Simulation summary

At the r2SCAN meta-GGA level, trigonal Ti<sub>6</sub>Al<sub>2</sub>N in P-3m1 shows a V/N of 15.1 Å³ per atom.
According to r2SCAN meta-GGA, a disordered solid solution of RuAl<sub>0.233</sub>Sc<sub>0.767</sub> in Pm-3m has a V/N of 15.6 Å³ per atom.